r2SCAN predicts that Sn4Ni3 (#12) (Ni3Sn4-type structure, b < c < a setting, β = 105°, uniaxial tension along [001], all other stress components relaxed) has a Ni-Sn bond length (most elongated bond of this type) under a tensile strain of 0% of 2.662 Å, a Ni-Sn bond length (most elongated bond of this type) under a tensile strain of 1% of 2.692 Å, a Ni-Sn bond length (most elongated bond of this type) under a tensile strain of 2.5% of 2.740 Å, a Ni-Sn bond length (most elongated bond of this type) under a tensile strain of 5% of 2.822 Å, a Ni-Sn bond length (most elongated bond of this type) under a tensile strain of 7.5% of 2.932 Å and a Ni-Sn bond length (most elongated bond of this type) under a tensile strain of 8.8% of 3.002 Å.